When a slab model of the tetragonal ZrO2 (101) surface (P42/nmc, free-standing, 5 cation layers) (nitrogen incorporated at both surfaces, 1 × (2 N replacing 3 O) per side in each 45 Å² surface cell, axes of the 3.6 × 3.6 × 5.2 Å cell) is calculated with r²SCAN+rVV10 (remark: not checked against measurements; it may have no barrier to the lower form; only metastable), the average metal–nitrogen bond distance for N bonded to 4 cations on the side with the lower vacuum level is 2.15 Å, the mean net Bader charge of N with 4 nearest-neighbor cations at the face with the lower E_vac is -1.70 e, the average metal–oxygen bond distance for O bonded to 2 cations on the side with the lower vacuum level is 2.00 Å, the mean net Bader charge of O with 2 nearest-neighbor cations at the face with the lower E_vac is -1.31 e, the average metal–oxygen bond distance for O bonded to 3 cations on the side with the lower vacuum level is 2.20 Å and the mean net Bader charge of O with 3 nearest-neighbor cations at the face with the lower E_vac is -1.35 e.

We ran r²SCAN+rVV10 on a free-standing (111) film of 5 cation layers cut from monoclinic (P21/c) Hf0.5Zr0.5O2 (Hf and Zr in alternate planes, with 4 × (O replaced by NH) on each face per 49 Å² cell) (remark: not checked against measurements; sensitive to the arrangement of H) and found that its average metal–nitrogen bond distance for N bonded to 4 cations on the side with the lower vacuum level is 2.14 Å, its mean net Bader charge of N with 4 nearest-neighbor cations at the face with the lower E_vac is -1.70 e, its avg. bond length of NH bound to 3 cations (lower-E_vac face) is 2.27 Å, its mean q_Bader of NH bound to 3 cations (face with lower E_vac) is -1.27 e, its avg. bond length of NH2 bound to 2 cations (lower-E_vac face) is 2.32 Å and its mean q_Bader of NH2 bound to 2 cations (face with lower E_vac) is -0.66 e.